Simulation summary

ordered Zr0.5Ti0.5Ni3 in Cmmm was studied in LDA (remark: doubtful: it includes the strain energy of another functional's geometry), where its E_mix (ref. TiNi3 and ZrNi3, both I4/mmm) equals 15.23 meV per atom.